Simulation summary

We ran ωB97M-V/SMD//B3LYP-D4 on aqueous Si(OH)3-C6H5 (before any attack on the bond shown by the dash) and found that its Si-C Wiberg bond order (bond to the leaving group) is 0.75, its intrinsic atomic orbital charge on the central Si is 1.85 e, its intrinsic atomic orbital charge on the leaving C is -0.47 e, its HOMO energy is -9.452 eV and its LUMO energy (may be a diffuse state) is 0.695 eV.
When the first transition state in the aqueous cleavage of the Si-C bond of SiF3-CH2Cl (a cluster model of a low-k film, as made or after a plasma) by acid hydrolysis with H3O⁺ (3 further explicit waters, etchant at 1 mol/L, associative path; at this point: Si-O forms and H transfer) is calculated with ωB97M-V/SMD//B3LYP-D4, the Si-C Wiberg bond order (bond to the leaving group) is 0.71, the intrinsic atomic orbital charge on the central Si is 1.95 e, the intrinsic atomic orbital charge on the leaving C is -0.69 e and the Si-O Wiberg bond order (forming bond) is 0.45.
When the second transition state in the aqueous oxidation of the Si-C bond of Si(OH)2F-CH3 (a cluster model of a low-k organosilicate) by HO2⁻ (3 further explicit waters, etchant at 1 mol/L, multistep oxidation; at this point: C-O forms, Si-C breaks, O-O breaks and H transfer) is calculated with ωB97M-V/SMD//B3LYP-D4 (remark: probably too high, as this functional overestimates saddles with a long O-O bond), the Si-C Wiberg bond order (bond to the leaving group) is 0.41, the intrinsic atomic orbital charge on the central Si is 1.87 e and the intrinsic atomic orbital charge on the leaving C is -0.75 e.
We ran ωB97M-V/SMD//B3LYP-D4 on the first transition state in the aqueous cleavage of the Si-C bond of SiF3-C2H5 (a cluster model of a low-k film, as made or after a plasma) by HF (3 further explicit waters, etchant at 1 mol/L, associative path; at this point: Si-F forms and H transfer) and found that its Si-C Wiberg bond order (bond to the leaving group) is 0.82, its intrinsic atomic orbital charge on the central Si is 1.97 e, its intrinsic atomic orbital charge on the leaving C is -0.74 e and its Si-F Wiberg bond order (forming bond) is 0.17.